First-principles data

According to DFT (PBE), ZrVC2 (zirconium vanadium carbide) [C2/m] (+1.6% axial strain in the [100] direction) has a V/N of 11.1 Å³/atom.
At the PET-OMAD-S (machine-learned potential) level, CsSnClIBr [P4/mmm] (-2.4% uniaxial strain along [100]) shows a V/N of 38.3 Å³/atom.